## 8-formula-unit perovskite SrZrO<sub>3</sub> cell containing 2 Nb in place of Zr and 1 vacant Sr site, lowest arrangement found, stress-free, space group P1, pseudocubic axes a ≤ b ≤ c
PBEsol on r2SCAN+rVV10 geometries results
remark: not checked against measurements
mean Born effective charge of Nb along a: 7.43 e
mean Born effective charge of Nb along b: 7.33 e
mean Born effective charge of Nb along c: 7.37 e
mean Born effective charge of O along a: -2.89 e
mean Born effective charge of O along b: -2.88 e
mean Born effective charge of O along c: -2.93 e